First-principles data

According to DFT (PBEsol), InAlN2 [R-3m] (+3.38% shear strain between [1-100] and [0001]) has a bulk modulus K of 214 GPa.
At the DFT (PBEsol) level, tetragonal PdO [P42/mmc] (at 10 GPa) shows a bulk modulus K of 229 GPa.